First-principles data

Q: What does HSE06 give for Mg2InTaO6 (R3)?
A: The electronic permittivity is 3.78, the refractive index is 1.95, the birefringence is 0.023, the reflectance below the gap is 0.103 and the electronic polarisability is 12.9 Å³ per formula unit.